Simulation summary

[r²SCAN] V3MoN4 (P-6m2): N(E) within ~0.4 eV of EF = 0.333 states/eV per atom, ΔE_mix vs. P-6m2 MoN and P-6m2 VN = -28.39 meV/atom
[PET-OMat-S (machine-learned potential)] Mn5Co3 (Cmmm), neutral cobalt-on-manganese antisite defect (site 3 of 3), 32-site supercell, μ_Mn at the Mn-rich limit: ΔEf = 0.62 eV
[HSE06] GeBi2Se4 (R-3m): calculated widest gap in the density of states around EF = 0.874 eV, calculated energy of the lowest unoccupied state relative to the highest occupied state = 0.874 eV
[LDA] tetragonal BaWO4, neutral fluorine interstitial, calculated in a cell of 24 atoms: net μ_spin per cell = 1 Bohr magnetons, maximum atom-resolved spin moment = 0.560 Bohr magnetons
[GGA-PBEsol] MgSc2Au4Al (R-3m), In substituting for Mg, 1 in 4: N(E) within ~0.4 eV of EF = 0.447 states/eV per atom
[HSE06] Ag4Sn (I4/m), (101) surface, 10.6 Å film: calculated electronic band gap = 0.00 eV
[GGA-PBEsol] Ni2MnGa (I4/mmm), (100) surface, 5.6 Å film: mean nearest-neighbour distance = 2.441 Å, geometric slab thickness excluding atomic radii = 3.941 Å, shortest interatomic distance = 2.360 Å
[GAM] Pb2Cd2S3Te(010) surface (Cm), thickness t = 8.2 Å: conduction band minimum below the vacuum level = 3.19 eV
[r²SCAN] Ag3CuIn8 (P422), neutral silver vacancy defect (site 3 of 3), calculated in a cell of 24 atoms: N(E) within ~0.4 eV of EF = 0.388 states/eV per atom
[HSE06] Zn3Mo2O9 (P21/m): formation energy from the elements = -1.80 eV/atom
[HSE06] Ti3GeO8 (P2), neutral oxygen vacancy defect (site 2 of 4), 24-atom supercell, elemental reference states: ΔEf = 5.07 eV
[HSE06] Sr2Cu3InGe4 (P-4m2), gallium replacing indium, on 1 of 4 sublattice sites: energy of substitution = -0.19 eV
[WC] SnWO5 (C2), Al substituting for Sn, 1 in 4 (remark: doubtful: it includes the strain energy of another functional's geometry): energy of substitution = -1.91 eV
[HSE06] Sr3Pd2Al9 (Immm): formation energy from the elements = -0.47 eV/atom
[r²SCAN] BaSrPt2In4 (P-1) (remark: doubtful: it includes the strain energy of another functional's geometry): ΔE_mix vs. Cmcm BaPtIn2 and Cmcm SrPtIn2 = 6.023 meV/atom
[HISS] RbScTe2(11-20) surface (R-3m), thickness t = 4.3 Å: conduction band minimum below the vacuum level = 2.48 eV
[HSE06] Sc6HfTi3N8 (Cm): average volume per atom = 12.0 Å³ per atom
[optB88-vdW] LuAlO3 (Imma), neutral Lu vacancy, 40-atom cell, from the pure elements (remark: doubtful: it includes the strain energy of another functional's geometry): ΔEf = 12.54 eV
[r²SCAN] TaMoS4 (Pmma), isolated sheet, thickness of 3 layers: calculated electronic band gap = 0.00 eV
[r²SCAN] Hf4ZrS8Te2, neutral sulfur vacancy defect (site 2 of 4) in a sheet, calculated in a cell of 30 atoms: VBM depth below vacuum = 4.93 eV
[optPBE-vdW] Hf2GeSb (P63/mmc): N(E) within ~0.4 eV of EF = 0.473 states/eV per atom
[r²SCAN] alpha-Cu2V2O7(010) surface, thickness t = 15.2 Å (remark: not the ground state): net spin moment = 0.18 μB per atom
[r²SCAN] Co4Pd4PtNi4 (I4/m): calculated electronic band gap = 0.00 eV
[r²SCAN] Ba2PdPtS12 (P-1): hole effective mass (harmonic mean over directions) = 1.109 m0, ΔE_mix vs. P-1 BaPtS6 and P-1 BaPdS6 = 0.419 meV/atom
[PET-OMAD-S (machine-learned potential)] InGa3Al4SbAs7 (P1): incompressibility = 61 GPa
[GGA-PBEsol] TiVC(110) surface (I-42d), thickness t = 7.3 Å: N(E) within ~0.2 eV of EF = 0.882 states/eV per atom, spin polarisation of the electronic states near the Fermi level = 15.04 %, maximum atom-resolved spin moment = 0.938 Bohr magnetons
[r²SCAN+D3(BJ)-ATM] Rb4SSe (R-3m), Ba substituting for Rb (10-fold site), 1 in 16 (remark: doubtful: the moment doesn't fit the electron count, so bands are partly filled on this k-mesh): net μ_spin per cell = 0.750 Bohr magnetons, maximum atom-resolved spin moment = 0.046 Bohr magnetons
[HSE06] Au5Ag4Zn4 (I4/m), (110) surface, 7.1 Å film: workfunction = 3.91 eV
[r²SCAN] WRu3Ge4 (R3), neutral germanium-on-tungsten antisite defect, calculated in a cell of 32 atoms: mean outward relaxation of the nearest neighbours around the defect = 0.001 Å, displacement d_max of the most displaced host atom = 0.218 Å
[GGA-PBEsol] Fe4Co3PtNi2 (Amm2), neutral iron vacancy defect (site 1 of 4), 50-atom supercell, elemental reference states: ΔEf = 2.07 eV
[PBEsol+DMFT] La2BiFeO6 (R3), neutral Cu interstitial, 30-atom cell: long-time d-shell moment in the paramagnet (maximum over sites) = 4.736 Bohr magnetons, maximum instantaneous local moment of a d shell = 4.761 Bohr magnetons
[GGA-PBEsol] Y3CBi (P4/mbm): average volume per atom = 23.0 Å³ per atom